Computed values

formula; space group; case; method; computed band-gap energy [eV]; experiment
HfTa₂SnSe₈; P2/m; isolated sheet, 1-layer-thick film; MS1; 0.0; -
yttrium(III) selenide (Y₂Se₃); Fddd; (001) surface plane, t_film = 18.1 Å; DFT (LDA); 1.3; -
TiAuZn₂; Fm3̄m; (110) surface plane, t_film = 4.4 Å; DFT-r2SCAN; 0.0; -
SrAuZn3; I4mm; (100) surface, 6.4 Å film; DFT-PBEsol; 0.0; -
TlZnCl₃; C2/m; -; DFT-PBEsol; 3.8; -
Ru₂Co₂CuAl₅; P4/mmm; (110) surface plane, t_film = 6.3 Å; DFT-HSE06; 0.0; -
BaCaPt2Ga2; P-3m1; (11-20) surface, 8.8 Å film; DFT-HSE06; 0.0; -
indium(I) sulfide (In₂S); P2₁/m; -; HSEsol; 0.0; -
CuCd₂GaTe₄; I4̄2m; -; HSE12s; 1.4; -
FeGe2; -; (100) film, about 9 Å thick; DFT-HSE06; 0.0; -
GdZnPO; R3̄m; (112̄0) surface plane, t_film = 3.9 Å; DFT-r2SCAN; 1.9; -
TiTaSn; I4/mmm; -; DFT-HSE06; 0.0; -
nickel (Ni); -; (110) surface plane, t_film = 7.3 Å; DFT (LDA); 0.0; bulk Ni (Fm-3m): band gap 0 eV (a metal, no gap)
InGaTe₂; I4/mcm; (101) surface plane, t_film = 13.0 Å; DFT (LDA); 0.0; -
alpha-sodium monouranate; -; -; DFT-HSE06; 3.9; -
In₂Te; P3̄m1; (0001) surface plane, t_film = 5.5 Å; DFT-HSE06; 1.2; -